Within PBEsol, Cu substituting for Mg in MgY2Te4 in I41/amd (1 in 4) is found to have a substitution energy E_sub of 2.19 eV.
Within rVV10, substitutional Te on the Se site (Te_Se) in Pd2SeS3 in P2_1, monoclinic (1/4 substitution) is found to have a substitution energy E_sub of 0.17 eV.